First-principles data

UOs4P12 (space group Im-3) / r2SCAN meta-GGA / sizes of spin moments (with spin-orbit coupling, U) 1.95 μB / net spin moment (with spin-orbit coupling) 1.93 μB per formula unit
CsYTe4 (space group P4/nbm) / r2SCAN+rVV10 / field gradient Vzz (Te) 71.9 ×10²¹ V/m² / field gradient's asymmetry (Te) 0.20
Y2PdPtGa4 (space group Amm2) / r2SCAN meta-GGA / absorption of a small sphere in water (400 to 700 nm) 16 μm²/μm³ / absorption of a small sphere in water (700 to 1350 nm) 5.8 μm²/μm³
LaPdCuGa2 (space group P4/nmm) / r2SCAN meta-GGA / density 7.81 g/cm³
Th5GeSe4 (space group Immm) / r2SCAN+rVV10 / permittivity at 633 nm (ε1) -4.5 / permittivity at 633 nm (ε2) 6.0
Ta2VMn (space group P4/mmm) / r2SCAN meta-GGA / log moment slope with log volume 8.05 / hydrostatic bulk modulus 196 GPa
K2In3 (space group I4/mmm) / r2SCAN meta-GGA / electron density of states mass 0.59 m_e / effective density of conduction states at 300 K 1.1e+19 per cm³ / distance to the next conduction band 0.31 eV / hole mass 0.57 m_e / hole density of states mass 1.5 m_e / effective density of valence states at 300 K 4.8e+19 per cm³
Sc2Mn2Ge2C (space group C2/m) / r2SCAN meta-GGA / quadrupole coupling size (Mn) 39.9 MHz / highest NQR line (Mn) 11.9 MHz / field gradient Vzz (Ge) 7.82 ×10²¹ V/m² / field gradient's asymmetry (Ge) 0.02 / quadrupole coupling size (Ge) 37.0 MHz / highest NQR line (Ge) 6.17 MHz
KRhGeO4 (space group Imma) / r2SCAN meta-GGA / electron mass (along b) 1.8 m_e / electron mass (along c) 2.0 m_e / electron mass (along a) 2.6 m_e
CaSn2Sb (space group P4/mmm) / r2SCAN+rVV10 / electrons per atom (filled shells, Sn 5s) 1.7 / band centre from the Fermi level (filled shells, Sn 5s) -6.83 eV / electrons per atom (filled shells, Sn 5p) 2.6 / band centre from the Fermi level (filled shells, Sn 5p) -3.09 eV / electrons per atom (filled shells, Sb 5s) 1.8 / band centre from the Fermi level (filled shells, Sb 5s) -9.26 eV
Mg7InGa5 (space group Imm2) / r2SCAN meta-GGA / interband ε2 (0.5 eV) 228 / interband ε2 (0.75 eV) 120 / interband ε2 (1 eV) 74 / interband ε2 (1.25 eV) 50 / interband ε2 (1.5 eV) 35 / interband ε2 (2 eV) 18
Y3CuAg2 (space group P4/mmm) / r2SCAN meta-GGA / unscreened plasma energy of free electrons 4.76 eV / least unscreened plasma energy over polarisations 4.58 eV / lowest plasmon 11.61 eV / plasmonic quality −ε1/ε2 at 633 nm 0.59 / sunlight absorbed by an opaque piece 38 % / daylight through a 10 nm film 52 %